Calculated properties

| Compound | Symmetry | Method | Density [g/cm³] | Energy above competing phases [meV/atom] | Cohesive energy [eV/atom] | States at Fermi level [per eV per atom] |
|---|---|---|---|---|---|---|
| tetragonal La₂Pd₃P₄ (lanthanum palladium phosphide) | P-4m2, no. 115 | r2SCAN | 7.01 | 9 | 4.88 | 0.34 |